DFT results

formula, symmetry, case, expt., theory, ionization potential [eV]
CdZnO2, P3m1, "(11-20) surface, 6.8 Å film", -, PBEsol, 5.88
Al4GeO8, C2/m, "(001) surface, 15.1 Å film", -, PBEsol, 6.69
stishovite (SiO2), P42/mnm, "(100) surface, 18.9 Å film", SiO2 (amorphous): ionisation energy = 9.4 eV, LDA, 8.79
HfZrS2Se2, Cm, "sheet, 1 layer", -, HSE06@PBE, 6.31